Simulation summary

| crystal | symmetry | system | method | remark | result |
|---|---|---|---|---|---|
| the reactant complex of the gas-phase protolysis WO2Cl2 + H2O2 → WO2(OOH)Cl + HCl | - | singlet | r2SCAN-D4//ωB97X-D3(BJ) | not checked against measurements | relative enthalpy at 298 K (vs. separated reactants) -46.0 kJ mol⁻¹ |
| intermediate in the gas-phase exchange of ligands between IrF₆ and In(CH₃)₃ to give Ir(CH₃)F₅ and In(CH₃)₂F | - | quartet, reactive bonds: old Ir-F and new In-F only | ωB97X-D3(BJ) | - | Ir–F distance (bond broken in the reaction) 1.97 angstrom; MBO of the Ir–F bond that breaks in the reaction 0.53; In–C distance (bond broken in the reaction) 4.47 angstrom; MBO of the In–C bond that breaks in the reaction 0.00; separation of the iridium and carbon atoms between which the reaction forms a bond 4.44 angstrom; Ir-C MBO (bond formed on reaction) 0.00 |
| uptake of one H₂O molecule by [Pb(SO₄)(H₂O)₃](aq) yielding [Pb(SO₄)(OH)(H₂O)₃]⁻(aq) plus H⁺(aq) | - | ligand, in any protonation state: sulfate | r2SCAN-D4/SMD//B3LYP-D4 with 12 explicit outer waters | the same calculation in ωB97M-V/SMD missed its lab check; the method's mean absolute error on like measurements is 2.6 log units | acidity constant pK_a at 25 °C 6.2 |
| α-quartz silica | - | As_Si-S_O pair, charge 0, spin 1/2, about C1 symmetry, nucleus: O with 1 Si at 1.62 Å and 1 As at 1.75 Å, 3.03 Å from the atom with the most spin | DFT-HSE06 | - | local p-channel spin population (PAW-sphere projection) 0.005 electrons |
| clean Cu(100) | - | ordered monolayer of the alcohol C18H38O (R-OH → RO* + ½ H2, R = octadecyl) | optB88-vdW on rev-vdW-DF2 geometries | this kind of calculation missed its lab check | grafting density giving the lowest per-molecule energy (of 3.94, 4.51 and 5.26) 5.26 molecules/nm² |
| transition state of the gas-phase protolysis TiHCpCl2 + H2 → TiH2CpCl + HCl | - | singlet-state reaction | ωB97X-D3(BJ) | - | length of the developing hydrogen–chlorine bond 1.31 angstrom; forming-bond H-Cl Mayer BO 0.88 |
| HfO₂/SiO₂/Si(001) | - | O atom (bonded to 3 Hf at 1.99 to 2.68 Å; 2.5 Å from the defect's centre; 3.3 Å into the amorphous HfO2 from the SiO2/HfO2 interface nearest the channel's upper face) at an O vacancy (charge 0; 1.6 Å into the amorphous HfO2 from the SiO2/HfO2 interface nearest the channel's upper face) in a stack | PBEsol ΔSCF on HSE06 geometries | atoms' shifts narrowly missed their lab check; one small model of the interface; atoms move off their sites; the defect has rebonded away from its first site; a final state kept from drawing electrons into an empty level; includes this model's interface dipole | shift in the oxygen 1s binding energy from its average in the interior of the amorphous SiO₂ on the channel's upper face in the structure without the defect -2.42 eV; initial-state part of the O 1s shift relative to the mean line inside the amorphous SiO₂ on the channel's upper face without the defect -0.93 eV; relaxation (final-state) component of the O 1s BE shift with respect to the mean line in the undefected amorphous SiO₂ on the channel's upper face -1.49 eV |
| monoclinic hafnium oxide | - | Lu_Hf-W_Hf pair, charge 0, spin 1/2, about C1 symmetry, nucleus: W with 7 O at 1.92 to 2.22 Å, part of the defect and with the most spin | DFT-HSE06 | transition-metal guests' couplings missed their lab check; much of the isotropic part may be the PAW potential's error; the PAW potential made test molecules' isotropic parts too large; the orbital term is left out, and may be large; the isotropic part lacks core polarization; in a test radical the isotropic part was over 25% off the all-electron value | tungsten-183 isotropic HFCC -175 MHz |
| zincblende ZnS(110) surface with one H₂S adsorbed per surface Zn atom and 1/3 of the molecules dissociated to SH + H | - | band of the free S-H stretch of hydrogen-bonded SH2 bonded to Zn (mixed with the S-H stretch of SH bonded to Zn; one mode per cell), supercell cross-section 1.2 nm² | r2SCAN+rVV10 | not checked against measurements | IIR per cell (E ⊥ surface) 0.0 km/mol |
| underdense amorphous InGaZnO₄ of density 5.24 g/cm³ | - | O atom (neighbours Zn at 2.02 Å (which has 4 O), In at 2.07 Å (6 O), Zn at 2.14 Å (5 O), In at 2.18 Å (4 O); 5.28 Å from the defect) at an O vacancy holding one H (charge 0; as H on metal; the missing O was bonded to 2 Ga and 1 Zn; nearest metals Ga at 1.7 Å, Zn at 2.0 Å, Ga at 2.3 Å, Zn at 3.0 Å and Zn at 3.4 Å) | HSE06 on r2SCAN geometries | a learned potential made the glass; it may ionize in a larger cell; this form is never the stable one in HSE06 | spin-up minus spin-down s-electron count in the atomic PAW sphere 0.008 electrons; l = 1 projected spin population in the atom's PAW augmentation sphere 0.073 electrons |
| gaseous SnHBr3 | - | name: tribromohydridotin | G0W0@ωB97X-D3(BJ)//ωB97X-D3(BJ) | not checked against measurements | electron binding energy of occupied level 8, numbered downward from the highest with degenerate levels taken together 24.9 eV |
| Si-O bond breaking by H2O in the water-solvated Si(OH)₂F-OSi(OH)₃ cluster model of SiO₂ | - | with 1 more explicit water, in pure H2O, adduct-forming associative path | ωB97M-V/C-PCM//B3LYP-D4 | this method missed its lab check | Gibbs free energy of association of the separated reactants into the reactant complex at 25 °C 4.1 kJ mol⁻¹; Gibbs free energy change at 25 °C from the separated reactants to transition state 1 (Si-O bond-forming step) 38.4 kJ mol⁻¹; Gibbs free energy at 25 °C of adduct intermediate Int1 referenced to the infinitely separated reactants 37.4 kJ mol⁻¹; G(TS2, 2 H transfers) − G(separated reactants) at 25 °C 79.5 kJ mol⁻¹; second-intermediate free energy referenced to the free reactants (adduct, 25 °C) 50.6 kJ mol⁻¹; G_rel of the product complex (25 °C, reference: infinitely separated reactants) 24.5 kJ mol⁻¹ |
| cubic yttrium oxide | Ia3̄, cubic | Al_Y-V_O pair, charge -2, C1 symmetry, local vibrational mode: the 2nd highest of 2, mainly a stretch of O-Al | RPBE at r2SCAN's lattice | its lab check passed, but had no case like this; may lie within the host's longitudinal optical band | mode frequency (harmonic) 613 1/cm |
| amorphous In-Zn-O with In:Zn = 1:3 | - | Zn atom (neighbours O at 1.98, 2.00 and 2.03 Å; H at 1.59 Å; nearest metal Zn at 2.92 Å; 1.59 Å from the defect) at an O vacancy holding one H (charge -1; as H on metal; the missing O was bonded to 1 In and 3 Zn; nearest metals In at 1.7 Å, Zn at 1.9 Å, Zn at 2.0 Å, Zn at 2.2 Å and Zn at 3.1 Å) | DFT-r2SCAN | not checked against measurements; a learned potential made the glass; it may ionize in a larger cell; metals trap two of the electrons, and in HSE06 such forms are almost never as stable as charge +1; without the cell's charged background, about 0.2 eV higher per unit of positive charge; with the core hole its sign may differ | ΔEB(Zn 1s, initial state) with respect to the pristine-film Zn average 0.45 eV; Zn 1s BE shift (initial state only, same atom, defective minus pristine) 0.19 eV |
| aluminum nitride (AlN) | - | vanadium at the aluminum position, μ_tot(q = 0) = 2 μB, μ_tot(q = -1) = 3 μB | DFT-r2SCAN | this method missed its lab check | (0/-) CTL above the VBM 4.19 eV; (0/-) CTL below the CBM 0.72 eV |
| amorphous In-Zn oxide (In:Zn = 2:1) | - | Zn atom (bonded to 4 O; 3.61 Å from the defect) (the lower in coupling of 2 such) at an O vacancy (charge 0; the missing O was bonded to 1 In and 3 Zn; nearest metals Zn at 1.9 Å, In at 2.2 Å, Zn at 2.3 Å, Zn at 2.3 Å and In at 3.3 Å) | DFT-r2SCAN | such values missed their lab check; a learned potential made the glass; includes a lasting rearrangement of the glass; the sign means little, as η is near 1 | C_Q(⁶⁷Zn) 10.2 MHz; quadrupolar asymmetry parameter ηQ 0.94 |
| inward diffusion of O at the W(100) surface | - | 1.2 O atoms/nm², from its most stable site on the surface to that up to 2.15 Å deep | RPBE + harmonic transition-state theory on rescaled rev-vdW-DF2 geometries and vibrations | the same calculation in rev-vdW-DF2 missed its lab check | rate constant at 200 °C expressed as log₁₀(k/s⁻¹) -40.8; rate constant at 300 °C expressed as log₁₀(k/s⁻¹) -31.5; rate constant at 400 °C expressed as log₁₀(k/s⁻¹) -25.0 |
| gas-phase oxidative addition Rh(EtCp) + CH3OH → RhH(CH3O)(EtCp) | - | - | PW6B95-D3(BJ)//ωB97X-D3(BJ) | the same calculation in ωB97M-V missed its lab check on activation energies | enthalpy of activation at 298 K (singlet pathway, from separated reactants) 1.8 kJ mol⁻¹ |
| cubic calcium fluoride | - | Re_Ca center | DFT-r2SCAN | - | nearest-neighbor Re-F distance (charge state +1) 2.17 angstrom; off-center distance of the Re dopant, charge state +1 0.00 angstrom; nearest-neighbor Re-F distance (charge state 0) 2.00 angstrom; off-center distance of the Re dopant, charge state 0 1.03 angstrom; nearest-neighbor Re-F distance (charge state -1) 2.06 angstrom; off-center distance of the Re dopant, charge state -1 1.24 angstrom |
| Al3Hf | I4/mmm | free-standing 0.47 nm thick (112) film, D022 structure, 2 atomic layers | PBEsol on rescaled r2SCAN geometries | this method missed its lab check on elements' work functions | work function Φ 4.16 eV |
| Mo-substituted cubic SrTiO₃ (Pm-3m) ([Mo] = 2.1×10²¹ cm⁻³, 12.5% of Ti sites) | - | regularly spaced neutral dopants, constrained to the pristine r2SCAN cell, no SO coupling | HSE06 on r2SCAN geometries | not checked against measurements; its carriers are neither clearly free nor bound | theoretical mean energy of the lowest spin-majority Mo d level within the gap, measured from the valence-band maximum 2.56 eV; theoretical bottom of the lowest majority-spin Mo d level in the gap (above the valence band edge) 2.39 eV; theoretical E_top of the lowest majority-spin Mo d gap level, E − E_VBM 2.83 eV; filling of the lowest in-gap Mo d level (majority spin) 98 %; share on Mo of the lowest majority-spin Mo d level in the gap 64 % |
| gallium arsenide (GaAs) | - | N_As-Se_As pair, charge +1, atom: Ga with 1 N at 2.03 Å, 2 As at 2.48 Å and 1 Se at 2.65 Å, 2.0 Å from the defect | r2SCAN ΔSCF | such values missed their lab check, which had only other elements; one k-point can split like atoms by about 0.3 eV | change in gallium 2p binding energy from its perfect-crystal value 0.85 eV; initial-state term of ΔEB(Ga 2p) (defective minus perfect crystal) 0.69 eV; ΔEB(Ga 2p) due to final-state effects (vs. the pristine host) 0.16 eV |
| breakup of surface-bound IrCl(CO)₃ into adsorbed IrCl(CO)₂ and CO fragments on the (111) face of iridium already carrying 5.8 NH per square nanometer | - | cell cross-section 1.03 nm^2 | harmonic transition-state theory on r2SCAN+rVV10//rev-vdW-DF2 | the same calculation in rev-vdW-DF2 missed its lab check on clean surfaces' barriers; a bond is so stretched that an adsorbate may be little more than its pieces; the layer rearranges into a higher form than its reference, and a lower one may exist; may be too fast, as any rise to the separated fragments isn't counted | log10 kf(200 °C) in s⁻¹ 9.4; log10 kf(300 °C) in s⁻¹ 9.9; log10 kf(400 °C) in s⁻¹ 10.2 |
| Al8SbAs7 | F-43m | I on As's site, an ordered alloy, on the 4b site with 4 Al neighbours at a mean 2.48 Å | r2SCAN with HSE06 band edges | a charge may not be stable | (2+/+) CTL above the VBM 1.38 eV; (2+/+) CTL below the CBM 0.28 eV; (+/0) CTL above the VBM 1.41 eV; (+/0) CTL below the CBM 0.24 eV |
| amorphous In-Ga-O with In:Ga = 1:1 | - | O atom (bonded to 1 In and 2 Ga at 1.86 to 2.03 Å), melt-quench model no. 8, without defects | r2SCAN with semicore states | such values missed their lab check; a learned potential made the glass | nuclear quadrupole coupling constant C_Q of ¹⁷O 4.20 MHz |
| a shorted capacitor of polar (Pca21) HfO2 (001) between Ru(0001) electrodes | - | 8 cation planes thick, hcp Ru strained to fit the film, abrupt single-domain model, polarization counted from cubic fluorite, polarized from bottom to top, with one O moved from the film's outermost layer into the electrode at the bottom interface, one per 79 Å², neutral cell, planes counted from the interface that the polarization points away from | r2SCAN+rVV10 | not checked against measurements; the electrode is strained by up to 6.4%; the moved atom left the layer that it was put in | average cation Bader charge in cation layer 1 2.52 e; average cation Bader charge in cation layer 2 2.65 e; average cation Bader charge in cation layer 3 2.65 e; average cation Bader charge in cation layer 4 2.65 e; average cation Bader charge in cation layer 5 2.66 e; average cation Bader charge in cation layer 6 2.66 e |
| amorphous Ga-Zn-O with Ga:Zn = 5:1 | - | Zn atom (bonded to 5 O and 1 H; to 6 O without the defect; 2.05 Å from the defect) at interstitial H (charge -1; as H on metal; nearest metals Ga at 1.6 Å, Zn at 2.0 Å, Ga at 3.1 Å, Zn at 3.1 Å and Zn at 3.2 Å) | DFT-r2SCAN | not checked against measurements; a learned potential made the glass; usually not the lowest form at this charge; includes a lasting rearrangement of the glass; without the cell's charged background, about 0.2 eV higher per unit of positive charge; with the core hole its sign may differ | ΔEB(Zn 1s, initial state) with respect to the pristine-film Zn average 0.13 eV; Zn 1s BE shift (initial state only, same atom, defective minus pristine) 0.14 eV |
| Si3H8 adsorbed on Co/Si-terminated CoSi(100) precovered with 4.3 PF3 per nm² | - | 1.17 nm² cell | RPBE//rev-vdW-DF2 | the same calculation in rev-vdW-DF2 missed its lab check on clean surfaces | ΔE_ads (negative for stable adsorption) 0.07 eV |
| RhCl(CO)₂(ads) on Al-precovered Rh(211) with an Al areal density of 5.6 × 10^14 cm⁻² | - | cell cross-section 1.07 nm^2 | optB88-vdW//rev-vdW-DF2 | the same calculation in rev-vdW-DF2 missed its lab check on clean surfaces; a ligand is bound by another atom than usual; an adsorbed state may be short-lived; it may split as it lands | ΔE_ads (negative for stable adsorption) -4.22 eV; adsorption energy relative to that on the clean surface (positive = destabilized) 0.06 eV |
| solid Ta(C5Me5)2H3 | - | molecular solid crystallizing in P21/c, primitive cell containing 8 formula units | rev-vdW-DF2 | - | mean Ta-C bond length 2.417 angstrom; closest intermolecular C···H contact 2.61 angstrom; shortest intermolecular H···H distance 2.09 angstrom; shortest intermolecular C···C distance 3.44 angstrom |
| bixbyite indium oxide | Ia3̄, cubic | N_O-Zr_In pair, most stable geometry for each charge state | DFT-r2SCAN | the pair may not be bound; not checked against measurements | algebraically smallest eigenvalue of Pij, the elastic dipole tensor, in the +2 charge state with EF at the valence-band edge (positive if the crystal expands) 0.9 eV; middle eigenvalue of the elastic dipole tensor, charge state +2, EF at the valence band maximum (positive for lattice expansion) 4.8 eV; highest elastic dipole principal value for the defect with charge +2, Fermi level at the top of the valence band (expansion positive) 9.1 eV |
| sinoite (disilicon dinitride oxide) | - | Al_Si-C_N pair, net charge 0 e | DFT-r2SCAN | - | atoms-in-molecules (AIM) charge of one silicon atom 3.0 Å from the defect's center 3.13 e; atoms-in-molecules (AIM) charge of one oxygen atom 3.1 Å from the defect's center -1.61 e; atoms-in-molecules (AIM) charge of one nitrogen atom 3.1 Å from the defect's center -2.29 e; atoms-in-molecules (AIM) charge of one oxygen atom 3.3 Å from the defect's center -1.61 e; mean Bader charge per atom for 2 Si atoms lying 3.5 Å from the defect center 3.13 e; atoms-in-molecules (AIM) charge of one silicon atom 3.6 Å from the defect's center 3.12 e |